Computed values

* InGaZnO4 in the amorphous phase, O atom (bonded to 2 In and 2 Zn; 3.72 Å from the defect) at an O vacancy holding one H (charge -1; as H on metal; the missing O was bonded to 2 Ga and 2 Zn; nearest metals Zn at 2.0 Å, Ga at 2.0 Å, Zn at 2.0 Å, Ga at 2.4 Å and Zn at 3.3 Å): DFT (r2SCAN) (remark: not checked against measurements; a learned potential made the glass; metals trap two of the electrons, and in HSE06 such forms are almost never as stable as charge +1; without the cell's charged background, about 0.2 eV higher per unit of positive charge; with the core hole its sign may differ) O 1s BE shift (initial state only) vs. mean O BE of the defect-free film -0.41 eV, initial-state O 1s core-level binding energy shift relative to the same atom in the defect-free structure -0.47 eV